Computed values

monoclinic MgBe2S3 [No. 9], absolute temperature 300 K by r2SCAN meta-GGA -> 100 × F_cubic/F_harmonic at classical thermal displacements 17, percentage contribution of four-phonon processes to the scattering of heat-carrying phonons 4, percentage of lattice thermal conductivity from wave-like tunnelling 1
monoclinic Ge2SiAs3 [No. 12], absolute temperature 300 K by r2SCAN+rVV10 -> 100 × F_cubic/F_harmonic at classical thermal displacements 15, percentage contribution of four-phonon processes to the scattering of heat-carrying phonons 6, percentage of lattice thermal conductivity from wave-like tunnelling 0.00